Calculated properties

1. LuCuSSe [C2/m, no. 12]: r²SCAN mean distance between the lutetium site and the 9 closest atoms 2.906 Å
2. LuS$_{2}$ [P2$_{1}$/c, no. 14]: GGA-PBEsol mean distance between the lutetium site and the 9 closest atoms 2.800 Å